[PBEsol] rhombohedral SrHfP2 (R-3m, rhombohedral): energy of formation = -1.24 eV/atom
[LDA] Sr2TiSnO6 (I4/m): energy of formation = -3.12 eV/atom
[SevenNet-0 (machine-learned potential)] Ba2Ag5LaSe5S (Cm): energy of formation = -1.06 eV/atom
[WC] orthorhombic TiPd5 (Cmmm, orthorhombic): energy of formation = -0.50 eV/atom
[LDA] hexagonal TiNiGe (P-62m, hexagonal): energy of formation = -0.73 eV/atom
[vdW-DF-cx] rhombohedral HgGa4P4Te (R3m, rhombohedral) (remark: doubtful: it includes the strain energy of another functional's geometry): energy of formation = -0.25 eV/atom
[r2SCAN] Cu2ZnSnSe2Te2 (Fmm2): energy of formation = -0.35 eV/atom
[r2SCAN] trigonal MgScTa (P3m1, trigonal): energy of formation = 0.16 eV/atom